Task: estimate the DFT (r2SCAN) result for a (33-1) slab of monoclinic Cd11Pd(CN2)12 [#12].
Answer: ionization energy 4.81 eV

Task: estimate the DFT (r2SCAN) result for a (102) slab of tetragonal CuBe2GaTe4 [#121].
Answer: ionization energy 5.12 eV

Q: What does r2SCAN+rVV10 give for a (01-12) slab of rhombohedral Sm2(CN2)3 [#167] (remark: 4f levels left out)?
A: The ionization energy is 6.02 eV.

Q: What does DFT (r2SCAN) give for a (110) slab of wadsleyite-type cobalt orthosilicate?
A: The ionization energy is 5.44 eV.

Task: estimate the r2SCAN+rVV10 result for a (0001) slab of trigonal Ag3BiSe3 [#162].
Answer: ionization energy 5.52 eV

Q: What does DFT (r2SCAN) give for the (001) surface of Li4OCl2 [I4/mmm]?
A: The ionization energy is 6.08 eV.

Q: What does r2SCAN+rVV10 give for the (010) surface of HgZn2Se3 [Cc]?
A: The ionization energy is 5.82 eV.

Q: What does r2SCAN+rVV10 give for a (100) slab of orthorhombic bismuthyl nitrate [#39]?
A: The ionization energy is 8.49 eV.

Task: estimate the DFT (r2SCAN) result for a (001) slab of tetragonal CuIn2AsS2 [#119].
Answer: ionization energy 5.27 eV

Task: estimate the RPBE result for a (100) slab of tetragonal HgZnSn2Sb4 [#82].
Answer: ionization energy 4.62 eV

Q: What does r2SCAN+rVV10 give for a (100) slab of tetragonal LiGaSnSe4 [#82]?
A: The ionization energy is 6.01 eV.

Task: estimate the r2SCAN+U+rVV10 result for a (023) slab of orthorhombic cobalt dititanate [#63].
Answer: ionization energy 6.25 eV